First-principles data

According to transition-state theory on optB88-vdW//r2SCAN+rVV10, tetrakis(dimethylamido)hafnium adsorbed on a full inhibitor layer of ethanethiol (bound by EtSH → C2H5S* + ½ H2; 6.1 per nm²) on bare copper(111) (in-plane cell area 1.48 nm²) (remark: not checked against measurements; with estimated vibrations) has a log10(k_des/s⁻¹) for molecular desorption at 150 °C of 12.1.
According to transition-state theory on optB88-vdW//r2SCAN+rVV10, (diisopropylamino)silane adsorbed on a full inhibitor layer of butanethiol (bound by BuSH → C4H9S* + ½ H2; 5.9 per nm²) on bare molybdenum(110) (in-plane cell area 1.54 nm²) (remark: not checked against measurements; with estimated vibrations) has a log10(k_des/s⁻¹) for molecular desorption at 150 °C of 12.3.
According to transition-state theory on HSE06-D3(BJ)//r2SCAN+rVV10, MoCl5 adsorbed on a full inhibitor layer of 1-octanethiol (bound by OctSH + OH* → C8H17S* + H2O; 4.5 per nm²) on non-crystalline Al2O3 with 7.2 surface OH groups per square nanometer (in-plane cell area 1.11 nm²) (remark: not checked against measurements; its electronic state is in doubt; one patch of a glass that a learned potential made; the slab has a lower form; with estimated vibrations) has a log10(k_des/s⁻¹) for molecular desorption at 250 °C of 12.7.
According to transition-state theory on optB88-vdW//r2SCAN+rVV10, trichloro(cyclopentadienyl)hafnium adsorbed on a full inhibitor layer of bis(dimethylamino)dimethylsilane (bound by SiMe2(NMe2)2 + H* → SiC4H12N* + C2H7N; 1.7 per nm²) on non-crystalline HfO2 with 6.7 surface OH groups per square nanometer (in-plane cell area 1.19 nm²) (remark: not checked against measurements; one patch of a glass that a learned potential made; with estimated vibrations) has a log10(k_des/s⁻¹) for molecular desorption at 150 °C of 10.4, a log10(k_des/s⁻¹) for molecular desorption at 250 °C of 11.8 and a log10(k_des/s⁻¹) for molecular desorption at 350 °C of 12.7.
At the transition-state theory on optB88-vdW//r2SCAN+rVV10 level, dichlorobis(cyclopentadienyl)hafnium adsorbed on Si(100)-(2×1) with two H per dimer, one on each dimer atom (in-plane cell area 1.18 nm²) (remark: not checked against measurements) shows a log10(k_des/s⁻¹) for molecular desorption at 150 °C of 10.0, a log10(k_des/s⁻¹) for molecular desorption at 250 °C of 11.5, a log10(k_des/s⁻¹) for molecular desorption at 350 °C of 12.4 and a log10(k_des/s⁻¹) for molecular desorption at 450 °C of 13.1.
According to transition-state theory on r2SCAN+rVV10, aniline adsorbed on β-Si3N4(0001) covered with Cl (6.0 nm⁻²) and NH (6.0 nm⁻²) (in-plane cell area 1.50 nm²) (remark: not checked against measurements) has a log10(k_des/s⁻¹) for molecular desorption at 150 °C of 12.8.
At the transition-state theory on rev-vdW-DF2//r2SCAN+rVV10 level, tetrakis(tert-butoxo)hafnium adsorbed on a full inhibitor layer of 3-hexyne (bound by hexyne → C6H9* + ½ H2; 3.4 per nm²), less one molecule per cell, on bare tungsten(110) (in-plane cell area 1.48 nm²) (remark: not checked against measurements; its electronic state is in doubt; with estimated vibrations) shows a log10(k_des/s⁻¹) for molecular desorption at 150 °C of 11.7.
According to transition-state theory on rev-vdW-DF2//r2SCAN+rVV10, H2 adsorbed on methylated amorphous SiO2 (a model of SiOCH), with 2.8 Si-CH3 and 1.4 OH per nm², carrying the product of O-H* + Ru(C6H6)(chd) → O-Ru(C6H6)(chd·H)* (1.45 nm² cell) (remark: not checked against measurements; one patch of a glass that a learned potential made; the slab may have a lower form) has a log10(k_des/s⁻¹) for molecular desorption at 250 °C of 13.0, a log10(k_des/s⁻¹) for molecular desorption at 350 °C of 13.0 and a log10(k_des/s⁻¹) for molecular desorption at 450 °C of 12.9.
According to transition-state theory on optB88-vdW//r2SCAN+rVV10, SiH2I2 adsorbed on a full inhibitor layer of butanethiol (bound by BuSH → C4H9S* + ½ H2; 5.6 per nm²), less one molecule per cell, on bare TiN(100) surface (in-plane cell area 1.78 nm²) (remark: not checked against measurements; the reference layer relaxed to a lower form; with estimated vibrations) has a log10(k_des/s⁻¹) for molecular desorption at 250 °C of 12.9.
At the transition-state theory on rev-vdW-DF2//r2SCAN+rVV10 level, HfCl4 adsorbed on a full inhibitor layer of hexanethiol (bound by HexSH → C6H13S* + ½ H2; 5.7 per nm²), less one molecule per cell, on bare ruthenium(0001) (in-plane cell area 1.57 nm²) (remark: not checked against measurements; with estimated vibrations) shows a log10(k_des/s⁻¹) for molecular desorption at 150 °C of 12.5.
At the transition-state theory on optB88-vdW//r2SCAN+rVV10 level, tetrakis(dimethylamido)hafnium adsorbed on a full inhibitor layer of 3-hexyne (bound by hexyne + H* → C6H11*; 2.7 per nm²) on non-crystalline TiO2 with 4.1 surface OH groups per square nanometer (in-plane cell area 1.46 nm²) (remark: not checked against measurements; one patch of a glass that a learned potential made; with estimated vibrations) shows a log10(k_des/s⁻¹) for molecular desorption at 150 °C of 9.2, a log10(k_des/s⁻¹) for molecular desorption at 250 °C of 11.1 and a log10(k_des/s⁻¹) for molecular desorption at 350 °C of 12.4.
At the transition-state theory on optB88-vdW//r2SCAN+rVV10 level, H2 adsorbed on Co(0001) precovered with one monolayer of H in threefold fcc hollows (in-plane cell area 0.84 nm²) (remark: not checked against measurements) shows a log10(k_des/s⁻¹) for molecular desorption at 150 °C of 11.6, a log10(k_des/s⁻¹) for molecular desorption at 250 °C of 11.5, a log10(k_des/s⁻¹) for molecular desorption at 350 °C of 11.5 and a log10(k_des/s⁻¹) for molecular desorption at 450 °C of 11.4.